[r2SCAN] Ni substituting for Al at the Σ9 (221)[1-10] symmetric tilt grain boundary in CsCl-type NiAl, 1.35 solute atoms per nm² (remark: not checked against measurements; a lower structure may exist): segregation energy at the most favorable site relative to the corresponding bulk NiAl site, negative if segregating = -0.28 eV